Computed values

At the PBEsol on HSE06 geometries level, a hydrogen–hydrogen defect pair (H_i–H_i) in hexagonal boron nitride (at the measured lattice, charge +1, spin 1/2, about Cs symmetry, nucleus: B with 1 H at 1.34 Å and 3 N at 1.46 to 1.56 Å, 1.34 Å from the atom with the most spin) (remark: this charge is never the stable one) shows an isotropic component of the boron-11 hyperfine interaction of -1.86 MHz, a ¹¹B anisotropic hyperfine constant b (A∥ = a + 2b) of 10.5 MHz, a C_Q(¹¹B) of -1.29 MHz and an integrated spin magnetization in the atom's Voronoi volume of 0.052 electrons.